Calculated properties

strontium interstitial in amorphous Si2N2O, q = +1, midgap Fermi level, mean over the most stable site in each supercell
functional: r2SCAN+rVV10 on r2SCAN geometries
remark: not checked against measurements; a learned potential made the glass; charge or spin leaves the guest in some cells; the guest binds to a flaw of the glass in some cells
solution energy with respect to elemental bulk Sr: -2.02 eV
solution energy relative to a free strontium atom: -4.00 eV

N5 Ta4 (I4/m), Ni_N, energetically preferred site among the inequivalent ones
functional: PBEsol on r2SCAN geometries
remark: not checked against measurements
defect formation energy of dissolved Ni, chemical potentials set by bulk Ni and N2: 3.11 eV

B2 Ta1 (P6/mmm), La_Ta
functional: PBEsol on r2SCAN geometries
remark: not checked against measurements
solution energy of La relative to bulk La and bulk Ta: 3.42 eV

glassy SnO2, one H2 molecule, min.-energy site, 1 cell, d(center–nearest atom) = 2.7 Å in pristine glass, min. contact d(H···O) = 2.45 Å
functional: PBE0-D3(BJ) on r2SCAN+rVV10 geometries
remark: not checked against measurements; a learned potential made the glass; for the intact gas, which may also react with the glass
insertion energy (from the gas phase, negative when bound): -0.18 eV